Relaxed structures from a DFT study of interstitial H in amorphous In-Mg oxide (In:Mg = 5:1)

They can include metastable forms and reference structures, such as a clean host or a free molecule. Learned potentials proposed many of the starting structures, and made any amorphous part.

A periodic cell (HIn50Mg10O85, charge +1), relaxed in r2SCAN:
146
Lattice="12.3218 0 0 0 12.3218 0 0 0 12.3218" pbc="T T T"
In 3.606 7.335 0.007
Mg 6.879 3.633 0.108
O 3.543 5.149 0.121
O 1.623 7.869 0.126
In 1.086 0.7 0.193
In 12.117 9.854 0.165
O 3.859 9.98 0.358
O 5.544 7.858 0.841
O 10.023 4.105 1.007
O 9.125 7.492 0.99
O 5.352 0.322 1.091
In 12.231 3.994 1.199
O 7.267 10.193 1.285
O 7.353 2.188 1.38
In 7.221 6.589 1.4
O 0.066 11.549 1.38
O 12.108 6.128 1.518
In 7.501 12.275 1.451
In 9.268 9.534 1.721
In 10.938 0.698 1.86
In 3.878 11.36 1.929
O 3.82 2.821 1.986
O 5.888 4.923 1.985
O 11.443 8.943 2.032
O 2.297 0.346 2.199
Mg 10.185 6.086 2.15
O 3.346 7.057 2.235
In 1.243 7.651 2.175
O 9.391 11.662 2.199
In 3.789 5 2.287
O 0.076 2.18 2.397
In 8.726 3.214 2.551
In 5.565 1.955 2.726
O 1.788 4.39 2.766
In 4.907 8.39 2.865
O 1.867 9.54 2.902
O 8.475 5.188 3.004
Mg 1.002 11.33 3.111
In 2.107 2.273 3.229
O 6.728 7.401 3.349
O 6.72 0.348 3.409
O 9.749 1.638 3.381
O 4.913 10.41 3.421
O 11.206 4.412 3.87
O 9.287 9.647 3.931
In 6.474 5.199 3.997
O 9.922 7.031 4.019
O 6.789 3.08 4.053
In 11.264 8.553 4.118
O 0.811 7.216 4.207
O 11.695 12.238 4.223
In 9.613 11.719 4.399
O 3.886 1.77 4.55
In 0.755 5.059 4.462
In 11.285 2.327 4.638
O 4.387 4.934 4.62
O 4.11 8.185 4.762
In 6.356 11.258 4.799
In 8.117 8.053 4.851
O 1.944 11.193 4.909
In 1.989 9.045 4.993
O 1.013 2.8 5.067
In 9.621 5.24 5.069
O 9.352 3.228 5.567
O 7.552 5.97 5.633
O 8.038 0.134 5.691
In 3.456 6.519 5.748
O 12.253 9.39 5.685
In 3.2 0.237 5.753
In 7.562 2.226 5.809
Mg 4.354 3.257 5.841
O 6.742 9.436 5.773
In 0.095 11.464 6.159
O 1.733 5.491 6.269
Mg 4.733 9.336 6.318
O 4.882 11.49 6.374
O 10.317 11.117 6.474
O 9.198 8.214 6.689
O 11.264 1.764 6.811
O 6.07 3.305 6.87
O 10.801 5.285 6.858
O 2.897 8.536 6.884
O 1.564 0.358 7.051
In 0.932 2.385 7.228
O 3.109 2.79 7.382
In 6.523 5.373 7.43
O 4.398 5.992 7.545
Mg 10.771 9.303 7.456
Mg 0.236 5.958 7.631
In 9.119 12.313 7.614
In 10.065 3.337 7.717
O 8.356 1.874 7.913
In 7.562 9.117 7.879
In 9.536 6.576 8.093
O 8.457 4.627 8.158
O 11.557 7.568 8.168
O 5.35 9.296 8.216
H 2.553 11.781 8.213
In 2.676 4.78 8.316
O 0.042 10.41 8.315
O 0.632 4.119 8.403
O 7.311 7.118 8.362
O 7.536 11.186 8.525
In 5.427 11.454 8.535
In 3.775 7.855 8.79
O 1.884 6.662 8.947
O 3.277 11.889 8.87
In 6.94 2.934 9.078
O 9.435 9.295 9.159
O 5.467 1.271 9.255
In 3.233 1.712 9.309
In 0.719 8.533 9.287
O 0.984 1.56 9.448
O 6.051 4.771 9.462
In 12.264 12.097 9.48
O 10.127 12.26 9.554
O 10.598 3.041 9.788
O 2.595 9.153 9.946
O 3.133 3.691 10.067
O 9.336 6.346 10.223
Mg 0.257 3.333 10.257
In 6.924 6.66 10.348
In 8.645 10.806 10.432
O 4.717 6.949 10.527
O 5.29 11.112 10.67
Mg 4.624 4.843 10.759
In 9.545 1.496 10.896
O 8.116 3.017 10.927
O 7.459 8.745 10.905
In 3.088 10.905 10.896
In 9.657 8.169 11.122
O 11.797 8.262 11.073
In 9.758 4.538 11.199
O 0.942 11.274 11.191
O 3.197 0.825 11.414
In 5.601 0.825 11.381
O 11.913 4.836 11.411
O 7.835 0.141 11.524
O 5.28 2.926 11.625
Mg 0.208 6.597 11.91
O 7.377 5.473 11.987
O 9.962 10.095 12.033
In 5.974 9.639 12.095
O 11.139 1.2 12.166
O 1.21 2.767 12.224
In 3.264 2.996 12.234

A periodic cell (HIn50Mg10O85, charge +1), relaxed in HSE06:
146
Lattice="12.3218 0 0 0 12.3218 0 0 0 12.3218" pbc="T T T"
Mg 6.933 3.601 0.046
In 3.641 7.227 0.02
O 1.683 7.748 0.121
In 1.068 0.714 0.209
O 3.612 5.088 0.154
In 12.025 9.913 0.18
O 3.862 10.077 0.368
O 5.514 7.888 0.854
O 5.405 0.39 1.047
O 10.034 4.135 0.97
O 9.058 7.495 0.981
In 12.241 3.991 1.179
O 7.247 10.238 1.26
O 7.407 2.219 1.383
In 7.173 6.58 1.407
O 0.066 11.567 1.398
In 7.517 12.306 1.444
O 12.093 6.116 1.513
In 9.208 9.543 1.724
In 10.947 0.705 1.899
In 3.973 11.459 1.905
O 3.836 2.798 1.999
O 11.331 8.947 1.978
O 5.88 4.931 2.06
Mg 10.163 6.129 2.132
O 2.32 0.328 2.215
In 1.275 7.575 2.163
O 9.379 11.686 2.219
In 3.803 4.973 2.328
O 3.366 7.025 2.256
O 0.112 2.183 2.354
In 8.779 3.251 2.532
In 5.622 2.016 2.698
O 1.81 4.384 2.785
In 4.9 8.387 2.882
O 8.49 5.198 3.006
O 1.684 9.455 2.953
Mg 1.024 11.307 3.11
In 2.113 2.265 3.237
O 6.653 0.34 3.382
O 9.782 1.684 3.379
O 6.728 7.415 3.354
O 4.885 10.409 3.403
O 11.218 4.405 3.906
O 9.275 9.649 3.925
In 6.496 5.197 4.031
O 9.926 7.048 4.028
In 11.291 8.557 4.048
O 6.811 3.084 4.06
O 0.779 7.171 4.191
O 11.686 12.227 4.23
In 9.624 11.692 4.413
In 0.769 5.039 4.475
O 3.845 1.767 4.584
In 11.275 2.35 4.676
O 4.412 4.926 4.657
O 4.079 8.172 4.757
In 6.335 11.263 4.788
In 8.126 8.062 4.853
O 1.941 11.138 4.915
In 1.944 8.99 5.01
O 1.009 2.793 5.058
In 9.646 5.262 5.077
O 9.35 3.259 5.58
O 7.563 5.978 5.644
O 8.04 0.141 5.66
In 3.183 0.202 5.727
O 12.207 9.365 5.676
In 7.583 2.236 5.802
In 3.477 6.504 5.768
O 6.736 9.444 5.755
Mg 4.358 3.243 5.863
In 0.099 11.431 6.147
O 1.742 5.499 6.268
Mg 4.717 9.328 6.303
O 4.87 11.483 6.362
O 10.319 11.137 6.488
O 9.173 8.217 6.711
O 11.284 1.824 6.811
O 6.095 3.305 6.863
O 10.796 5.305 6.88
O 2.896 8.515 6.874
O 1.552 0.351 7.017
In 0.958 2.389 7.22
O 3.113 2.809 7.407
In 6.534 5.37 7.437
Mg 10.763 9.293 7.452
Mg 0.247 5.968 7.639
O 4.404 5.995 7.562
In 9.093 12.302 7.61
In 10.073 3.351 7.716
O 8.372 1.87 7.9
In 7.544 9.105 7.874
In 9.533 6.58 8.118
O 8.474 4.631 8.167
O 11.545 7.566 8.205
O 5.34 9.288 8.197
H 2.554 11.817 8.205
In 2.689 4.794 8.346
O 0.031 10.406 8.318
O 0.663 4.122 8.401
O 7.317 7.111 8.379
O 7.523 11.172 8.507
In 5.409 11.438 8.519
In 3.746 7.867 8.794
O 1.876 6.678 8.945
O 3.276 11.912 8.862
In 6.96 2.928 9.055
O 5.484 1.264 9.231
O 9.409 9.286 9.181
In 3.248 1.724 9.311
In 0.698 8.54 9.316
O 0.995 1.548 9.425
O 6.067 4.747 9.442
In 12.269 12.096 9.464
O 10.128 12.26 9.545
O 10.634 3.028 9.779
O 2.571 9.195 9.917
O 3.163 3.689 10.079
Mg 0.299 3.325 10.239
O 9.337 6.336 10.264
In 6.891 6.677 10.347
In 8.628 10.81 10.418
O 4.696 6.931 10.511
O 5.283 11.105 10.646
Mg 4.689 4.799 10.784
In 9.57 1.488 10.891
O 8.17 3.031 10.896
O 7.427 8.745 10.915
In 3.069 10.923 10.901
In 9.631 8.173 11.134
O 11.792 8.294 11.12
In 9.837 4.518 11.157
O 0.911 11.303 11.203
In 5.621 0.806 11.333
O 3.206 0.825 11.404
O 11.96 4.829 11.399
O 7.845 0.154 11.499
O 5.312 2.892 11.618
Mg 0.2 6.603 11.911
O 7.186 5.489 11.987
O 9.907 10.103 12.028
In 5.947 9.649 12.095
O 11.116 1.202 12.203
O 1.24 2.76 12.215
In 3.298 2.966 12.241

A periodic cell (In50Mg10O85), relaxed in r2SCAN:
145
Lattice="12.3218 0 0 0 12.3218 0 0 0 12.3218" pbc="T T T"
O 1.23 2.806 0.009
In 3.278 2.943 0.004
In 3.611 7.319 0.021
Mg 6.924 3.637 0.105
O 1.637 7.9 0.136
In 12.185 9.889 0.078
O 3.527 5.124 0.162
O 3.86 10.034 0.288
O 5.544 7.873 0.84
O 5.427 0.343 1.036
O 9.153 7.492 0.985
O 10.061 4.137 1.06
O 7.325 10.215 1.203
O 0.298 11.623 1.211
In 12.277 4.002 1.282
O 7.432 2.205 1.365
In 7.231 6.602 1.413
In 7.591 12.284 1.374
O 12.139 6.152 1.544
In 9.305 9.552 1.66
In 11.116 0.651 1.914
In 3.914 11.407 1.863
O 5.872 4.942 1.995
O 11.487 9.019 1.975
O 3.854 2.79 2.095
O 9.477 11.682 2.103
Mg 10.202 6.056 2.165
O 3.343 7.051 2.242
In 1.258 7.69 2.186
In 3.779 4.986 2.325
O 2.426 0.321 2.458
In 5.655 1.939 2.638
O 0.054 2.225 2.565
In 8.775 3.213 2.584
O 1.799 4.353 2.797
In 4.89 8.387 2.873
O 8.449 5.189 3.006
O 1.88 9.536 2.991
Mg 1.103 11.335 3.101
O 6.796 0.324 3.342
O 6.717 7.405 3.341
O 4.97 10.403 3.321
O 9.763 1.591 3.402
In 2.154 2.197 3.375
O 11.171 4.527 3.841
O 9.259 9.682 3.867
O 6.74 3.064 4.047
In 6.453 5.187 4.005
O 9.896 7.08 3.979
In 11.247 8.604 4.039
O 11.697 12.054 4.061
O 0.813 7.225 4.207
In 9.552 11.766 4.32
In 0.757 5.101 4.453
In 11.232 2.47 4.603
O 4.364 4.915 4.65
In 8.097 8.099 4.816
O 4.119 8.18 4.78
In 6.296 11.286 4.758
O 3.685 1.647 4.876
O 0.946 2.925 5.088
In 9.582 5.324 5.075
In 1.961 9.035 5.064
O 1.943 11.178 5.13
O 9.266 3.311 5.481
O 7.507 5.997 5.631
O 7.996 0.164 5.671
O 12.183 9.318 5.678
In 7.523 2.248 5.811
In 3.449 6.513 5.771
O 6.746 9.456 5.754
Mg 4.299 3.212 5.896
In 0.011 11.41 6.043
In 3.09 0.156 6.286
O 1.716 5.491 6.298
Mg 4.742 9.332 6.328
O 10.263 11.126 6.398
O 4.913 11.43 6.356
O 11.176 1.889 6.733
O 9.178 8.192 6.661
O 6.038 3.325 6.88
O 10.783 5.285 6.851
O 2.899 8.476 6.904
O 1.133 0.433 7.213
In 0.86 2.51 7.151
O 3.026 2.789 7.446
In 6.494 5.385 7.435
Mg 10.764 9.252 7.396
In 9.103 0.007 7.57
Mg 0.227 5.949 7.644
O 4.382 5.974 7.574
In 10.021 3.375 7.701
O 8.359 1.898 7.887
In 7.547 9.114 7.859
In 9.524 6.588 8.11
O 8.423 4.641 8.153
O 11.533 7.528 8.18
O 5.36 9.272 8.222
O 0.006 10.275 8.211
O 0.618 4.118 8.449
In 2.676 4.777 8.382
O 7.308 7.113 8.369
O 7.548 11.189 8.503
In 5.434 11.483 8.509
O 3.37 12.03 8.628
In 3.794 7.835 8.805
O 1.87 6.647 8.985
In 6.977 2.969 9.089
O 9.425 9.262 9.126
In 0.098 12.074 9.141
O 5.558 1.343 9.28
In 3.239 1.691 9.338
In 0.718 8.528 9.271
O 6.047 4.779 9.496
O 10.205 12.272 9.458
O 0.954 1.516 9.819
O 10.6 3.087 9.771
O 2.617 9.144 9.916
O 3.138 3.665 10.114
O 9.335 6.33 10.232
Mg 0.245 3.382 10.29
In 6.924 6.653 10.363
In 8.719 10.822 10.372
O 4.709 6.918 10.549
O 5.333 11.127 10.638
In 3.126 10.945 10.748
In 9.606 1.491 10.829
Mg 4.627 4.802 10.815
O 8.156 3.02 10.936
O 7.467 8.712 10.909
O 0.937 11.188 10.954
In 9.667 8.162 11.111
O 11.81 8.241 11.06
In 9.776 4.543 11.245
In 5.662 0.839 11.339
O 3.214 0.803 11.416
O 11.915 4.853 11.448
O 7.903 0.154 11.461
O 5.286 2.932 11.705
Mg 0.224 6.608 11.934
In 0.926 0.756 12.017
O 7.404 5.475 12.01
O 10.009 10.104 11.973
In 5.976 9.644 12.071
O 11.109 1.277 12.218

A periodic cell (HIn50Mg10O85, charge -1), relaxed in r2SCAN:
146
Lattice="12.3218 0 0 0 12.3218 0 0 0 12.3218" pbc="T T T"
In 1.223 0.619 0.15
O 3.451 5.192 0.075
O 1.584 7.982 0.133
In 12.227 9.785 0.128
Mg 6.792 3.723 0.174
O 3.863 9.946 0.257
O 9.761 1.563 0.702
O 5.562 7.9 0.842
O 10.146 4.373 0.938
O 9.138 7.512 1.009
O 5.377 0.297 1.087
In 0.016 4.045 1.156
O 7.356 10.294 1.228
O 0.08 11.538 1.307
In 7.667 0.086 1.392
In 7.22 6.625 1.381
O 7.207 2.304 1.485
O 12.163 6.173 1.478
In 9.309 9.556 1.718
O 5.855 4.952 1.918
In 3.889 11.305 1.851
In 11.023 0.602 2.032
O 3.77 2.81 1.964
O 2.307 0.29 2.147
Mg 10.215 6.085 2.11
O 11.481 8.961 2.054
In 9.032 3.068 2.163
In 3.756 4.999 2.237
O 3.333 7.067 2.184
In 1.235 7.665 2.18
O 0.1 2.174 2.313
O 9.423 11.6 2.31
In 5.501 1.87 2.731
O 1.75 4.386 2.729
In 4.905 8.349 2.868
O 1.922 9.527 2.891
O 8.457 4.919 3.018
Mg 1.036 11.282 3.103
In 2.074 2.23 3.238
O 6.729 7.342 3.332
O 4.96 10.379 3.332
O 6.807 0.345 3.373
O 9.741 1.613 3.517
O 11.179 4.421 3.833
In 6.482 5.066 3.928
O 9.873 6.985 3.952
O 9.277 9.595 3.966
In 11.216 8.521 4.136
O 0.782 7.214 4.203
O 11.709 12.111 4.16
O 6.216 2.99 4.38
In 0.735 5.048 4.446
In 9.582 11.695 4.448
O 3.726 1.637 4.55
O 4.33 4.97 4.534
In 11.185 2.408 4.736
In 6.355 11.25 4.731
In 8.083 8.016 4.838
O 4.102 8.194 4.755
O 1.959 11.134 4.95
O 0.918 2.859 5.04
In 9.559 5.202 5.009
In 1.968 9.021 5.001
O 9.259 3.254 5.633
O 7.5 5.929 5.593
O 8.005 0.129 5.736
Mg 4.493 3.177 5.684
In 3.466 6.502 5.716
O 12.217 9.345 5.71
O 6.728 9.42 5.731
In 7.507 2.209 5.851
In 3.157 0.172 5.95
O 1.719 5.511 6.241
In 0.081 11.418 6.154
Mg 4.72 9.356 6.308
O 4.926 11.47 6.309
O 10.298 11.136 6.485
O 9.193 8.212 6.66
O 11.194 1.818 6.842
O 10.781 5.297 6.808
O 1.394 0.443 6.941
O 2.883 8.515 6.872
O 6.071 3.312 7.009
In 0.908 2.42 7.2
O 3.126 2.8 7.279
In 6.529 5.371 7.436
O 4.409 6 7.518
Mg 10.75 9.323 7.473
In 9.123 0.03 7.647
Mg 0.235 5.97 7.605
In 10.034 3.359 7.762
In 7.544 9.13 7.842
O 8.349 1.902 7.958
In 9.547 6.598 8.072
O 11.564 7.582 8.135
In 2.683 4.746 8.243
O 8.48 4.673 8.223
O 5.354 9.283 8.191
O 7.317 7.131 8.344
O 0.604 4.141 8.367
O 12.313 10.447 8.36
O 7.529 11.183 8.498
In 5.429 11.49 8.515
In 3.795 7.817 8.75
O 3.391 11.919 8.753
O 1.888 6.631 8.911
In 6.926 2.967 9.146
O 9.416 9.298 9.136
In 3.254 1.651 9.203
In 0.742 8.562 9.23
O 5.53 1.321 9.292
O 1.048 1.599 9.353
O 6.049 4.834 9.488
In 12.293 12.142 9.582
O 10.082 12.281 9.591
O 10.621 3.004 9.857
O 2.631 9.062 9.943
O 3.139 3.662 10
Mg 0.323 3.328 10.22
O 9.363 6.379 10.209
In 6.925 6.685 10.34
In 8.629 10.811 10.421
O 4.716 6.975 10.535
Mg 4.569 4.884 10.73
In 3.17 10.907 10.685
O 5.36 11.11 10.666
O 7.481 8.745 10.923
In 9.516 1.5 10.981
O 8.109 3.088 10.973
O 11.806 8.239 11.009
In 9.796 4.568 11.149
In 9.674 8.195 11.112
O 1.088 11.139 11.167
O 12.003 4.858 11.343
O 3.21 0.835 11.413
In 5.585 0.842 11.387
H 11.8 0.793 11.377
O 7.773 0.145 11.466
O 5.257 2.972 11.622
Mg 0.262 6.615 11.855
O 7.395 5.521 11.987
O 10.019 10.107 12.014
In 6.018 9.695 12.118
O 1.184 2.731 12.173
In 3.241 3.005 12.179
In 3.591 7.464 12.293

A periodic cell (HIn50Mg10O85, charge -1), relaxed in HSE06:
146
Lattice="12.3218 0 0 0 12.3218 0 0 0 12.3218" pbc="T T T"
Mg 6.843 3.685 0.12
O 3.53 5.128 0.105
O 1.657 7.856 0.103
In 12.133 9.845 0.138
In 1.234 0.617 0.156
O 3.874 10.024 0.269
O 9.85 1.623 0.685
O 5.534 7.902 0.847
O 10.145 4.407 0.923
O 9.09 7.52 1.013
O 5.409 0.354 1.059
In 0.024 4.041 1.146
O 7.324 10.301 1.22
O 0.066 11.572 1.308
In 7.636 0.079 1.399
In 7.189 6.615 1.39
O 7.261 2.313 1.483
O 12.155 6.165 1.479
In 9.261 9.568 1.722
In 3.952 11.38 1.831
O 3.783 2.793 1.98
O 5.861 4.95 1.983
O 11.41 8.973 2.006
In 11.022 0.623 2.057
Mg 10.2 6.108 2.104
In 1.262 7.624 2.149
O 2.317 0.277 2.154
In 9.069 3.09 2.157
O 3.351 7.032 2.208
O 0.118 2.187 2.306
In 3.776 4.972 2.282
O 9.395 11.631 2.307
In 5.548 1.928 2.71
O 1.767 4.385 2.735
In 4.899 8.351 2.874
O 1.813 9.473 2.912
O 8.475 4.917 3.036
Mg 1.04 11.264 3.094
In 2.073 2.232 3.243
O 6.734 7.367 3.33
O 4.935 10.382 3.32
O 6.745 0.338 3.362
O 9.774 1.647 3.521
O 11.192 4.445 3.866
In 6.505 5.069 3.959
O 9.872 7.009 3.961
O 9.278 9.607 3.956
In 11.234 8.534 4.082
O 11.699 12.062 4.146
O 0.757 7.201 4.172
O 6.23 2.99 4.386
In 0.754 5.053 4.444
In 9.59 11.686 4.449
O 3.698 1.65 4.573
O 4.35 4.966 4.566
O 4.087 8.181 4.744
In 6.327 11.257 4.733
In 11.18 2.461 4.758
In 8.09 8.035 4.837
O 1.953 11.093 4.945
O 0.92 2.867 5.031
In 9.572 5.231 5.019
In 1.938 8.982 4.998
O 9.253 3.287 5.635
O 7.503 5.947 5.603
O 8.006 0.14 5.707
Mg 4.495 3.175 5.698
In 3.484 6.496 5.734
O 12.189 9.332 5.698
O 6.725 9.433 5.718
In 7.525 2.222 5.846
In 3.139 0.151 5.904
In 0.08 11.397 6.14
O 1.722 5.53 6.231
Mg 4.707 9.343 6.293
O 4.9 11.464 6.306
O 10.298 11.161 6.494
O 9.166 8.22 6.684
O 11.216 1.885 6.831
O 10.771 5.321 6.83
O 2.887 8.488 6.848
O 1.388 0.443 6.892
O 6.094 3.317 7
In 0.931 2.424 7.187
O 3.13 2.82 7.302
In 6.537 5.369 7.443
O 4.412 5.998 7.533
Mg 10.738 9.324 7.48
In 9.089 0.016 7.646
Mg 0.243 5.982 7.611
In 10.038 3.375 7.76
In 7.525 9.117 7.845
O 8.363 1.901 7.935
In 9.543 6.603 8.093
O 8.49 4.677 8.223
O 11.554 7.589 8.17
O 5.343 9.27 8.174
In 2.686 4.754 8.268
O 0.628 4.143 8.363
O 7.32 7.123 8.365
O 12.295 10.453 8.376
O 7.508 11.168 8.486
In 5.404 11.466 8.51
In 3.764 7.819 8.749
O 3.394 11.93 8.791
O 1.88 6.639 8.906
In 6.945 2.956 9.124
In 3.258 1.655 9.201
O 9.39 9.297 9.159
O 5.547 1.314 9.276
O 1.056 1.586 9.329
In 0.716 8.573 9.266
O 6.069 4.808 9.477
In 12.29 12.145 9.588
O 10.059 12.289 9.585
O 10.639 3.003 9.848
O 2.61 9.106 9.883
O 3.156 3.65 10.01
Mg 0.345 3.312 10.207
O 9.38 6.369 10.239
In 6.897 6.682 10.342
In 8.614 10.823 10.414
O 4.697 6.943 10.515
Mg 4.614 4.829 10.736
In 3.16 10.905 10.706
O 5.37 11.099 10.654
O 8.145 3.094 10.946
O 7.455 8.728 10.934
In 9.537 1.5 10.988
In 9.853 4.554 11.131
In 9.643 8.195 11.125
O 11.795 8.265 11.062
O 1.07 11.134 11.187
In 5.602 0.822 11.35
H 11.812 0.789 11.337
O 12.037 4.84 11.348
O 3.212 0.827 11.426
O 7.79 0.151 11.478
O 5.282 2.936 11.622
Mg 0.246 6.614 11.861
O 7.286 5.53 11.992
O 9.967 10.111 12.012
In 5.993 9.683 12.114
O 1.211 2.718 12.183
In 3.269 2.975 12.193
In 3.625 7.322 12.313

A periodic cell (In50Mg10O85), relaxed in r2SCAN:
145
Lattice="12.3218 0 0 0 12.3218 0 0 0 12.3218" pbc="T T T"
In 3.574 7.481 0.018
O 3.419 5.203 0.126
In 12.217 9.814 0.081
In 1.389 0.586 0.232
Mg 6.793 3.736 0.185
O 1.572 8.036 0.158
O 3.845 9.987 0.246
O 10.162 1.749 0.537
O 5.538 7.915 0.868
O 10.128 4.463 0.955
O 9.126 7.523 1.006
O 5.381 0.311 1.092
In 12.317 4.021 1.214
O 7.325 10.244 1.217
O 0.112 11.568 1.263
In 7.582 0.003 1.414
O 7.301 2.257 1.432
In 7.203 6.628 1.401
O 12.185 6.178 1.519
In 9.304 9.563 1.703
O 5.837 4.908 1.946
In 3.929 11.287 1.889
In 11.049 0.618 2.024
O 3.762 2.79 2.024
O 11.487 8.995 2.044
In 9.086 3.084 2.122
Mg 10.223 6.131 2.113
O 2.351 0.271 2.194
O 3.319 7.076 2.215
In 1.229 7.703 2.207
O 9.411 11.644 2.232
In 3.739 5.004 2.294
O 0.12 2.175 2.435
In 5.562 1.92 2.682
O 1.749 4.365 2.781
In 4.902 8.343 2.906
O 1.942 9.551 2.945
O 8.428 4.892 3.034
Mg 1.05 11.29 3.115
In 2.084 2.219 3.345
O 6.716 7.327 3.348
O 6.786 0.348 3.387
O 4.99 10.37 3.361
O 9.742 1.618 3.479
O 11.159 4.439 3.824
O 9.842 7.003 3.948
O 9.249 9.624 3.933
In 6.464 5.054 3.953
In 11.194 8.532 4.115
O 11.67 12.053 4.102
O 0.777 7.226 4.221
O 6.163 2.97 4.397
In 9.524 11.719 4.405
In 0.711 5.069 4.463
O 4.309 4.97 4.568
O 3.6 1.6 4.732
In 11.149 2.44 4.737
In 8.061 8.04 4.846
O 4.094 8.202 4.791
In 6.317 11.288 4.785
In 9.522 5.207 4.996
In 1.958 9.042 5.045
O 1.929 11.182 5.032
O 0.862 2.876 5.121
O 9.226 3.25 5.623
O 7.476 5.935 5.606
O 7.998 0.153 5.746
Mg 4.45 3.153 5.717
In 3.442 6.511 5.739
O 12.186 9.321 5.699
O 6.722 9.444 5.761
In 7.473 2.217 5.873
In 0.008 11.395 6.069
In 3.074 0.159 6.204
O 1.698 5.515 6.268
Mg 4.722 9.36 6.345
O 4.905 11.477 6.359
O 10.261 11.124 6.464
O 9.17 8.209 6.66
O 10.744 5.272 6.799
O 11.133 1.804 6.859
O 2.875 8.536 6.906
O 6.037 3.32 7.024
O 1.191 0.367 7.142
In 0.853 2.43 7.237
O 3.065 2.774 7.348
In 6.483 5.394 7.438
Mg 10.735 9.284 7.45
O 4.371 6.014 7.548
Mg 0.19 5.946 7.596
In 9.182 0.071 7.652
In 9.998 3.374 7.763
In 7.546 9.153 7.87
O 8.338 1.904 7.998
In 9.508 6.586 8.071
O 11.515 7.533 8.141
O 8.427 4.669 8.22
O 5.352 9.313 8.234
In 2.657 4.767 8.277
O 7.298 7.143 8.347
O 12.305 10.32 8.305
O 0.584 4.15 8.398
O 7.575 11.223 8.522
In 5.461 11.526 8.526
O 3.383 12.001 8.683
In 3.773 7.852 8.786
O 1.871 6.647 8.948
In 6.92 3.015 9.147
O 9.425 9.298 9.14
In 0.707 8.504 9.231
O 5.533 1.355 9.318
In 3.273 1.715 9.271
In 0.154 12.111 9.261
O 1.033 1.63 9.481
O 6.003 4.857 9.499
O 10.228 -0.001 9.621
O 10.615 3.037 9.854
O 2.577 9.127 9.937
O 3.107 3.706 10.059
O 9.343 6.362 10.218
Mg 0.312 3.353 10.252
In 6.905 6.694 10.342
In 8.714 10.845 10.409
O 4.681 7.009 10.567
In 3.158 10.945 10.67
O 5.344 11.142 10.659
Mg 4.555 4.918 10.778
In 9.464 1.538 10.936
O 7.475 8.74 10.906
O 8.091 3.129 10.983
O 11.795 8.221 11.023
In 9.656 8.183 11.113
O 1.013 11.313 11.1
In 9.827 4.576 11.171
O 3.265 0.832 11.417
In 5.604 0.867 11.397
O 12.04 4.842 11.41
O 7.819 0.152 11.492
O 5.233 2.984 11.677
Mg 0.274 6.618 11.905
O 7.32 5.545 12.002
O 10.026 10.106 12.009
In 5.999 9.672 12.076
O 1.157 2.643 12.229
In 3.218 3.046 12.236
